ωB97M-V/SMD//B3LYP-D4 run on aqueous cleavage of the Ge-N bond of Ge(OH)3-NHGeH3 (a cluster model of germanium oxynitride) by OH⁻, 3 additional explicit water molecules, 1 M etchant, associative mechanism (remark: this method missed its lab check) finished: in vacuo electronic energy contribution to the free energy of activation at 25 °C = -111.3 kJ mol⁻¹, continuum solvation contribution to the Gibbs energy of activation at 25 °C = 69.9 kJ mol⁻¹, ΔZPVE term in ΔG‡ (25 °C) = 11.9 kJ mol⁻¹, thermal enthalpy component of the free energy barrier at 25 °C = -6.4 kJ mol⁻¹, entropic contribution (−TΔS‡) to the Gibbs free energy of activation at 25 °C = 67.9 kJ mol⁻¹
DFT (PBEsol) run on Ru [No. 194], Si impurity on the (0001) surface, (01-19) vicinal, no reconstruction, terraces averaging 10.5 Å in width separated by alternating A- and B-type steps, for the close-packed A-step with a square microfacet, coverage of one Si per 8.1 Å of step, Si adatom in a threefold fcc hollow of the terrace (remark: not checked against measurements; on a coarse k-mesh) finished: site energy referenced to the most favourable on-terrace adatom site = 0.32 eV
r2SCAN-D4//ωB97X-D3(BJ) run on gas-phase ion-pair formation e⁻ + Te(SiMe3)2 → Te(SiMe3)⁻ + SiMe3⁺ + e⁻ (remark: not checked against measurements) finished: thermodynamic threshold (T = 0 K) = 6.94 eV
ωB97M-V//r2SCAN+rVV10 run on trisilylamine adsorbed on amorphous InGaZnO4 with 6.9 OH per nm², coverage 0.86 per nm², reacted: split into Si3NH8 (on O) and H (on Ga), 1 Si-H bond opened (remark: not checked against measurements; one small patch, and a learned potential made the glass; the surface is metastable, as it has a lower form; other products may be lower) finished: energy change on reactive adsorption of the gas-phase molecule (negative if exothermic) = -2.04 eV
transition-state theory on r2SCAN+rVV10 run on clean W(110), MoCl5 adsorbed on a full inhibitor layer of C6H6 (bound by C6H6 → C6H5* + ½ H2; 2.7 per nm²), less one molecule per cell,, 1.48 nm² periodic slab, gas held at 10 Pa (remark: not checked against measurements; with estimated vibrations) finished: log₁₀ of the equilibrium fractional surface coverage of the undissociated molecule at 400 °C, reactions excluded = 0.0
DFT-LDA run on Y-doped, O-deficient tetragonal Hf0.5Zr0.5O2 (P42/nmc) with Y on 18.8% of cation sites and compensating vacancies on 4.69% of O sites, relaxed lattice parameters and positions (zero stress), one Hf13Zr13Y6O61 SQS, no configurational averaging (remark: the same calculation in r2SCAN+rVV10 missed its lab check; the tetragonal cell is distorted, and is tetragonal only on average; nearer to cubic than to tetragonal) finished: εr^S (static, mean) = 27.7, minimum principal static dielectric constant (clamped, constant strain) = 25.4, intermediate principal value of the clamped static dielectric tensor = 27.1, greatest principal value of the static relative permittivity tensor at zero strain change = 30.7
HSE06-D3//r2SCAN+rVV10 run on atomic N on Cl/Si(100)-(2×1) with a single Cl bonded to every dimer atom, 0.85/nm² coverage (remark: not checked against measurements; the gap nearly closes, so it's sensitive to the cell and method; a bond of the surface opens) finished: Ead (negative values indicate attraction to the surface) = -4.60 eV, ΔE_ads relative to ½ N2(g) = 0.31 eV
LAK run on Sc3TlB [Pm-3m], r2SCAN structure finished: resistivity–mean free path product, constant-λ approximation = 18.7 ×10⁻¹⁶ Ω m²
BEEF-vdW on rescaled rev-vdW-DF2 geometries run on As in place of one Mo atom 0.7 Å below the stepped Mo(321) surface (remark: the same calculation in rev-vdW-DF2 missed its lab check on pure metals) finished: substitutional impurity formation energy (μ_As set by gaseous AsH3 minus 3/2 H2, μ_Mo by bulk solid Mo) = -2.22 eV, energy change on moving the impurity to this site from an equivalent site 4.0 Å below the surface = -2.03 eV
HSE06 hybrid DFT run on sapphire (Al2O3), substitutional As on the Al site (As_Al), charge -1, spin 1/2, about C3 symmetry, nucleus: O with 4 Al at 1.87 to 1.99 Å, 2.9 Å from the atom with the most spin, mean of 3 alike finished: smallest-magnitude principal value of the ¹⁷O hyperfine tensor = -17.3 MHz, intermediate-magnitude principal value of the ¹⁷O hyperfine tensor = -17.3 MHz, largest-magnitude principal value of the ¹⁷O hyperfine tensor = -28.3 MHz, A_iso^core(¹⁷O) = 2.46 MHz
rev-vdW-DF2//r2SCAN+rVV10 run on atomic O adsorbed on 4H-SiC(0001), with one H on each top Si atom, coverage 1.02 per nm², reacted: OH (with H from the surface, on Si) (remark: not checked against measurements; other products may be lower) finished: energy change on reactive adsorption of the gas-phase molecule (negative if exothermic) = -6.39 eV
rev-vdW-DF2 run on F_Cu in CuAl2(001) (θ phase, Al-terminated, site depth 1.0 Å), F moves off-site on relaxation finished: h_F above the clean-surface top atomic plane = 0.93 Å, off-center displacement of F = 2.21 Å, minimum F–Al interatomic distance = 1.87 Å, net charge on fluorine (Bader partitioning) = -0.99 e, largest atomic displacement in the host lattice = 0.37 Å